DFT results

Crystal, Functional, Interfacial work of separation [J/m^2], Minimum atom–atom distance between film and substrate [Å], Interface dipole [eV]
"LiCl(100) on GeSe(001), coincidence cell 2", r2SCAN+rVV10, 0.173, 2.90, -0.193